Computed values

crystal, symmetry, system, method, remark, ⁸⁷Sr Fermi contact constant a [MHz], dipolar hyperfine coupling constant T of ⁸⁷Sr (A∥ = a_iso + 2T) [MHz]
tetragonal STO, "I4/mcm, no. 140", "Na atom occupying a Sr lattice site next to a Na atom occupying a Sr lattice site, charge -1, spin 1/2, about C1 symmetry, nucleus: Sr with 12 O at 2.59 to 2.93 Å, 2.79 Å from the atom with the most spin", HSE06, this charge is never the stable one; some of the distortion may be the host's own; the isotropic part lacks core polarization, 2.87, -0.14
monoclinic zirconium dioxide, "P21/c, no. 14", "Sr atom occupying a Zr lattice site next to a C atom occupying an O lattice site, charge -1, spin 1/2, on the O site with 3 Zr at a mean 2.09 Å, about C1 symmetry, nucleus: Sr with 6 O at 2.29 to 2.50 Å, part of the defect, 2.9 Å from the atom with the most spin", r2SCAN on HSE06 geometries, the isotropic part lacks core polarization, 2.53, -0.30
m-hafnia, -, "Sr atom occupying a Hf lattice site next to a N atom occupying an O lattice site, charge +2, spin 1/2, on the O site with 3 Hf at a mean 2.08 Å, about C1 symmetry, nucleus: Sr with 7 O at 2.27 to 3.03 Å and 1 N at 2.99 Å, part of the defect, 2.99 Å from the atom with the most spin", HSE06, the isotropic part lacks core polarization, 0.47, -0.11